Calculated properties

With r2SCAN, we obtain for a random alloy of Ga0.933Ru0.067As (space group F-43m) a ΔEf of -0.39 eV per atom.

With r2SCAN, we obtain for Ca2ZnGe2O7 (space group P-421m) a ΔEf of -2.36 eV per atom.

Calculations on a randomly substituted solid solution of Cu2ZnSi0.5Ge0.5Te4 (space group I-42m) with r2SCAN+rVV10 yield a ΔEf of -0.20 eV per atom.

With r2SCAN, we obtain for monoclinic Sc6Se5S (space group C2/m) a ΔEf of -1.88 eV per atom.

Calculations on NiCo2S4 (space group Fd-3m) with r2SCAN yield a ΔEf of -0.54 eV per atom.

With r2SCAN, we obtain for tetragonal Cu2InGaS4 (space group I-4) a ΔEf of -0.67 eV per atom.

With r2SCAN+rVV10, we obtain for trigonal Ti2CF2 (space group P-3m1) a ΔEf of -2.44 eV per atom.

Calculations on monoclinic V3O5F3 (space group Cc) with r2SCAN+U yield a ΔEf of -2.59 eV per atom.